formula  symmetry  system  method  calculated band-gap energy [eV]
AcAgAlNbO₆  No. 146  -  r2SCAN  2.96
Lu2HgSiO6  P21/c  -  r2SCAN+rVV10  3.30
LiFeRh2O5  P21/m  -  r2SCAN+U  0.48
CuNiCoFeO4  P21/m  -  r2SCAN+U  0.83
Cu₂Mg₂O₃  No. 12  -  r2SCAN  1.37
Sc₂Si₅Sb₃  No. 12  -  r2SCAN+rVV10  0.00
K₂Na₃B₃  No. 99  -  r2SCAN  0.00
Ti₃BO  No. 62  -  PBEsol  0.00
ScAlZrO₅  No. 55  no spin  r2SCAN+U  4.24
Nb₆Mn₆GeSi₅  No. 189  -  r2SCAN  0.00
agricolaite (K₄UO₂(CO₃)₃)  -  -  HSE06  4.40
Y₂IrO₅  No. 62  -  r2SCAN  0.00